Simulation summary

Calculations on trisilylamine adsorbed on fluorinated monoclinic HfO2(001), with 7.6 bridging F per nm² (molecular adsorbate, areal density 0.95 nm⁻²) with r²SCAN+rVV10 (remark: one of several forms of this termination; the surface is metastable, as it has a lower form; at best metastable, as a reacted form is lower in r2SCAN+rVV10) yield a shortest bond from adsorbate H to surface Hf of 2.24 Å, a largest change in Si-H bond length on adsorption of 0.035 Å and a largest change in Si-N bond length on adsorption of 0.017 Å.